First-principles data

At the LAK on r²SCAN geometries level, an O atom (bonded to 3 Ga at 1.87 to 1.91 Å) in non-crystalline In-Ga oxide of metal composition In:Ga = 1:5 (pristine structure from quench run 7) (remark: such values missed their lab check; a learned potential made the glass) shows a quadrupole coupling C_Q of ¹⁷O of 4.68 MHz.
At the r2SCAN meta-GGA level, an O atom (bonded to 2 In, 1 Ga and 1 Zn; 3.15 Å from the defect) at an O vacancy holding one H (charge -1; as H on metal; the missing O was bonded to 1 In, 2 Ga and 1 Zn; nearest metals Ga at 1.8 Å, In at 1.9 Å, Ga at 2.3 Å, Zn at 2.3 Å and Ga at 3.5 Å) in non-crystalline In–Ga–Zn oxide with [In]:[Ga]:[Zn] = 3:2:1 (remark: such values missed their lab check; a learned potential made the glass; metals trap two of the electrons, and in HSE06 such forms are almost never as stable as charge +1) shows a quadrupole coupling C_Q of ¹⁷O of 2.54 MHz and a field-gradient asymmetry η of 0.51.
According to r2SCAN meta-GGA, an O atom (bonded to 1 In and 2 Ga; 2.96 Å from the defect) at interstitial H (charge +1; as a hydroxyl; nearest metals Zn at 2.4 Å, Zn at 2.6 Å, Ga at 2.6 Å, In at 2.8 Å and Ga at 2.8 Å) in non-crystalline In–Ga–Zn oxide with [In]:[Ga]:[Zn] = 1:1:2 (remark: such values missed their lab check; a learned potential made the glass) has a quadrupole coupling C_Q of ¹⁷O of 4.75 MHz and a field-gradient asymmetry η of 0.61.
According to r2SCAN meta-GGA, an O atom (bonded to 2 In and 2 Zn; 3.25 Å from the defect) at an O vacancy with one H 2.2 Å away (charge -1; as H on metal; the missing O was bonded to 4 Zn; the metals nearest to the vacant site are Zn at 1.6 Å, Zn at 1.6 Å, Zn at 1.9 Å, Zn at 2.3 Å and Zn at 3.4 Å) in non-crystalline In-Zn oxide of metal composition In:Zn = 1:5 (remark: such values missed their lab check; a learned potential made the glass; it may ionize in a larger cell; metals trap two of the electrons, and in HSE06 such forms are almost never as stable as charge +1) has a quadrupole coupling C_Q of ¹⁷O of 2.82 MHz and a field-gradient asymmetry η of 0.27.
According to LAK on r²SCAN geometries, an O atom (bonded to 2 Ga and 1 Zn; 2.70 Å from the defect) at an O vacancy holding one H (charge +1; as H on metal; the missing O was bonded to 2 Ga and 1 Zn; nearest metals Ga at 1.9 Å, Ga at 2.0 Å, Zn at 2.6 Å, Zn at 3.0 Å and Zn at 3.4 Å) in amorphous Ga-Zn oxide (Ga:Zn = 1:5) (remark: such values missed their lab check; a learned potential made the glass) has a quadrupole coupling C_Q of ¹⁷O of 4.56 MHz.
At the HSE06 on r²SCAN geometries level, an O atom (bonded to 1 In and 2 Ga; 3.51 Å from the defect) at an O vacancy with one H 2.6 Å away (charge -1; as H on metal; the missing O was bonded to 2 In and 1 Ga; the metals nearest to the vacant site are Ga at 1.6 Å, In at 1.9 Å, In at 2.0 Å, Ga at 3.6 Å and In at 3.7 Å) in non-crystalline In-Ga oxide of metal composition In:Ga = 1:1 (remark: such values missed their lab check; a learned potential made the glass; metals trap two of the electrons, and in HSE06 such forms are almost never as stable as charge +1) shows a quadrupole coupling C_Q of ¹⁷O of 5.61 MHz.
At the r²SCAN with semicore states level, an O atom (bonded to 1 Ga and 3 Zn at 1.84 to 2.16 Å) in amorphous Ga-Zn oxide (Ga:Zn = 5:1) (defect-free, quenched sample 6) (remark: such values missed their lab check; a learned potential made the glass) shows a quadrupole coupling C_Q of ¹⁷O of -2.68 MHz.
According to LAK on r²SCAN geometries, an O atom (bonded to 3 Ga at 1.85 to 1.90 Å) in a-Ga2O3 (pristine structure from quench run 5) (remark: such values missed their lab check; a learned potential made the glass) has a quadrupole coupling C_Q of ¹⁷O of 5.84 MHz.
According to LAK on r²SCAN geometries, an O atom (neighbours Zn at 1.90 Å (which has 4 O), In at 2.07 Å (4 O), In at 2.10 Å (6 O); 3.11 Å from the defect) at an O vacancy holding two H (charge 0; as two H on metals; the missing O was bonded to 3 In and 1 Zn; nearest metals In at 2.0 Å, In at 2.1 Å, In at 2.4 Å, Zn at 2.7 Å and In at 3.3 Å) in amorphous In-Zn oxide (In:Zn = 2:1) (remark: such values missed their lab check; a learned potential made the glass) has a quadrupole coupling C_Q of ¹⁷O of 3.94 MHz and a field-gradient asymmetry η of 0.66.
At the r²SCAN with semicore states level, an O atom (bonded to 1 In and 2 Ga at 1.84 to 2.26 Å) in non-crystalline In–Ga–Zn oxide with [In]:[Ga]:[Zn] = 2:3:1 (pristine structure from quench run 3) (remark: such values missed their lab check; a learned potential made the glass) shows a quadrupole coupling C_Q of ¹⁷O of 6.35 MHz.
At the LAK on r²SCAN geometries level, an O atom (bonded to 1 In, 1 Ga and 2 Zn at 1.94 to 2.28 Å) in amorphous In-Ga-Zn oxide (In:Ga:Zn = 3:1:1) (defect-free, quenched sample 7) (remark: such values missed their lab check; a learned potential made the glass) shows a quadrupole coupling C_Q of ¹⁷O of -2.39 MHz.
According to HSE06 on r²SCAN geometries, an O atom (bonded to 2 In and 1 Ga; 3.81 Å from the defect) at an O vacancy with one H 2.3 Å away (charge +1; as H on metal; the missing O was bonded to 1 In, 1 Ga and 1 Zn; the metals nearest to the vacant site are In at 2.1 Å, Zn at 2.4 Å, Ga at 3.3 Å, In at 3.5 Å and Zn at 3.7 Å) in low-density a-InGaZnO4 model with ρ = 5.24 g·cm⁻³ (remark: such values missed their lab check; a learned potential made the glass; includes a lasting rearrangement of the glass) has a quadrupole coupling C_Q of ¹⁷O of 4.66 MHz.
According to LAK on r²SCAN geometries, an O atom (bonded to 2 In and 2 Zn at 1.99 to 2.20 Å) in non-crystalline In-Zn oxide of metal composition In:Zn = 1:2 (pristine structure from quench run 5) (remark: such values missed their lab check; a learned potential made the glass) has a quadrupole coupling C_Q of ¹⁷O of -1.96 MHz.
According to LAK on r²SCAN geometries, an O atom (bonded to 4 In at 2.05 to 2.32 Å) in non-crystalline In-Ga oxide of metal composition In:Ga = 2:1 (pristine structure from quench run 6) (remark: such values missed their lab check; a learned potential made the glass) has a quadrupole coupling C_Q of ¹⁷O of 1.75 MHz.
According to HSE06 on r²SCAN geometries, an O atom (neighbours Ga at 1.87 Å (which has 4 O), In at 2.14 Å (4 O), In at 2.15 Å (5 O); 3.89 Å from the defect) at interstitial H (charge -1; as H on metal; nearest metals In at 1.8 Å, In at 2.3 Å, Ga at 2.4 Å, Ga at 2.7 Å and Ga at 3.1 Å) in amorphous In-Ga-Zn oxide (In:Ga:Zn = 1:3:2) (remark: such values missed their lab check; a learned potential made the glass; usually not the lowest form at this charge; includes a lasting rearrangement of the glass) has a quadrupole coupling C_Q of ¹⁷O of 5.48 MHz and a field-gradient asymmetry η of 0.26.
According to LAK on r²SCAN geometries, an O atom (bonded to 3 Ga; 3.33 Å from the defect) at interstitial H (charge +1; as a hydroxyl; nearest metals Ga at 2.3 Å, Ga at 2.5 Å, Ga at 2.5 Å, Ga at 2.7 Å and Zn at 2.8 Å) in non-crystalline Ga-Zn oxide of metal composition Ga:Zn = 2:1 (remark: such values missed their lab check; a learned potential made the glass; includes a lasting rearrangement of the glass) has a quadrupole coupling C_Q of ¹⁷O of 5.13 MHz.
According to r²SCAN with semicore states, an O atom (bonded to 1 Ga and 2 Zn at 1.82 to 1.93 Å) in non-crystalline Ga-Zn oxide of metal composition Ga:Zn = 1:2 (pristine structure from quench run 6) (remark: such values missed their lab check; a learned potential made the glass; the sign means little, as η is near 1) has a quadrupole coupling C_Q of ¹⁷O of 4.71 MHz.
According to LAK on r²SCAN geometries, an O atom (bonded to 2 Ga and 1 Zn at 1.80 to 2.02 Å) in non-crystalline Ga-Zn oxide of metal composition Ga:Zn = 1:1 (pristine structure from quench run 6) (remark: such values missed their lab check; a learned potential made the glass; the sign means little, as η is near 1) has a quadrupole coupling C_Q of ¹⁷O of 4.12 MHz.
At the r2SCAN meta-GGA level, an O atom (bonded to 3 In and 1 Ga; 3.69 Å from the defect) at interstitial H (charge +1; as a hydroxyl; nearest metals Zn at 2.5 Å, In at 2.5 Å, Ga at 2.7 Å, In at 2.7 Å and In at 2.9 Å) in amorphous In-Ga-Zn oxide (In:Ga:Zn = 2:1:1) (remark: such values missed their lab check; a learned potential made the glass; includes a lasting rearrangement of the glass) shows a quadrupole coupling C_Q of ¹⁷O of 2.02 MHz and a field-gradient asymmetry η of 0.83.
According to HSE06 on r²SCAN geometries, an O atom (bonded to 1 In and 2 Ga; 2.96 Å from the defect) at an O vacancy holding two H (charge +2; as one H on metal and a hydroxyl; the missing O was bonded to 2 In and 1 Ga; nearest metals Ga at 1.9 Å, In at 2.3 Å, In at 2.4 Å, In at 3.4 Å and Ga at 3.5 Å) in amorphous In-Ga oxide (In:Ga = 1:2) (remark: such values missed their lab check; a learned potential made the glass; includes a lasting rearrangement of the glass) has a quadrupole coupling C_Q of ¹⁷O of 5.88 MHz.
At the LAK on r²SCAN geometries level, an O atom (bonded to 1 In and 2 Ga at 1.84 to 2.08 Å) in amorphous In-Ga-Zn oxide (In:Ga:Zn = 4:1:1) (defect-free, quenched sample 5) (remark: such values missed their lab check; a learned potential made the glass) shows a quadrupole coupling C_Q of ¹⁷O of 4.08 MHz.
According to LAK on r²SCAN geometries, an O atom (bonded to 3 In at 2.05 to 2.16 Å) in amorphous In-Ga-Zn oxide (In:Ga:Zn = 5:1:3) (defect-free, quenched sample 6) (remark: such values missed their lab check; a learned potential made the glass) has a quadrupole coupling C_Q of ¹⁷O of 5.13 MHz.
According to LAK on r²SCAN geometries, an O atom (bonded to 4 In at 2.10 to 2.33 Å) in non-crystalline In-Zn oxide of metal composition In:Zn = 5:1 (pristine structure from quench run 6) (remark: such values missed their lab check; a learned potential made the glass) has a quadrupole coupling C_Q of ¹⁷O of 3.13 MHz.
According to LAK on r²SCAN geometries, an O atom (bonded to 2 Ga and 1 Zn at 1.82 to 2.01 Å) in non-crystalline In–Ga–Zn oxide with [In]:[Ga]:[Zn] = 2:1:3 (pristine structure from quench run 3) (remark: such values missed their lab check; a learned potential made the glass) has a quadrupole coupling C_Q of ¹⁷O of 5.26 MHz.